Simulation summary

compound  symmetry  system  method  remark  result
monoclinic hafnia  P2_1/c  Sr on the Hf site adjacent to Sn on the Hf site (Sr_Hf–Sn_Hf)  hybrid DFT (HSE06)  -  metastable (−1/−2) defect level above the top of the valence band 1.32 eV; metastable (−1/−2) defect level below the bottom of the conduction band 4.37 eV; metastable (−2/−3) defect level above the top of the valence band 5.29 eV; metastable (−2/−3) defect level below the bottom of the conduction band 0.40 eV
HfZrO4  Pc  La on Hf's site next to Sc on Hf's site, an ordered alloy  DFT (r2SCAN)  -  metastable (−1/−2) defect level above the top of the valence band 0.45 eV
alpha-Al2O3  R-3c  Hf on Al's site next to N on O's site  DFT (r2SCAN)  Hf_Al–N_O(+4) may not be converged  metastable (+4/+3) defect level above the top of the valence band -0.56 eV
baddeleyite (zirconium dioxide)  -  H interstitial defect adjacent to Cl on the O site (H_i–Cl_O)  hybrid DFT (HSE06)  -  metastable (+4/+3) defect level above the top of the valence band 0.49 eV; metastable (+4/+3) defect level below the bottom of the conduction band 4.72 eV; metastable (+3/+2) defect level above the top of the valence band 0.30 eV; metastable (+3/+2) defect level below the bottom of the conduction band 4.91 eV; metastable (+2/+1) defect level above the top of the valence band 4.61 eV; metastable (+2/+1) defect level below the bottom of the conduction band 0.59 eV